compound, symmetry, case, method, remark, net spin moment [μB per atom]
orthorhombic SnNi5, No. 65, -, DFT (LDA), -, 0.11
tetragonal Fe2Sr2OS2H2, No. 139, -, TM, -, 0.84
rhombohedral MoNaCl6, No. 148, uniaxial strain ε = +2% along [0001], SCAN, -, 0.12
trigonal VNbHfN3, No. 149, -, PBEsol+SOC, -, 0.15
Ba2CrVSO5, I4mm, -, WC, not the ground state, 0.30
cubic ZnRuBa2O6, No. 225, uniaxial strain ε = -2% along [111], PBEsol+SOC, not the ground state, 0.20
trigonal ZnVCaF6, No. 149, -, DFT-r2SCAN, -, 0.33
tetragonal CoCu2Ba2O2Se2, No. 139, -, DFT-r2SCAN, "doubtful: the run may have ended in a false, metastable or unconverged electronic or spin state", 0.30
tetragonal CuSO4, No. 82, in the AgSO4 lattice, DFT-PBEsol, -, 0.17
cubic ScGd3O, No. 221, (001) in-plane biaxial strain of +2.4%, HISS, not the ground state, 4.97
cubic InCoIrTi, No. 216, -, DFT-PBEsol, -, 0.25
MnRh, Pm-3m, +1.6% biaxial strain in the (110) plane, DFT-PBEsol, -, 2.03
orthorhombic Pt2Nb3V3, No. 25, in the Ta3Nb3Pt2 lattice, r2SCAN+D3(BJ)-ATM, -, 0.50
ScSbNi2O6, R3, -, PBEsol+U, not the ground state, 0.40
orthorhombic Pr2LiS3H, No. 71, -, v2-sregTM, -, 0.57
trigonal Ni2AlCu3, No. 156, -, HISS, doubtful, 0.24
tetragonal TiHf2Sb, No. 123, -, rVV10, -, 0.00
monoclinic V3Ba2O9, No. 4, uniaxial strain ε = +2.25% along [001], MS-PBEl, -, 0.07
tetragonal Co5NbTi4, No. 123, pressurized to 1.5 GPa, DFT-PBEsol, -, 0.18
trigonal Ga2Ni3Mn, No. 164, (0001) in-plane biaxial strain of +0.75%, PBEsol+SOC, -, 0.66
orthorhombic Cu2ZnMg2O5, No. 44, -, DFT-HSE06, -, 0.20
YNiSb, P63/mmc, on the lattice of YNiAs, DFT (LDA), -, 0.00
cubic CoIrMnGe, No. 216, pressurized to 6 GPa, r2SCAN-L, -, 1.25
orthorhombic Pb2SnZn3Co6, No. 71, -, vdW-DF, -, 0.16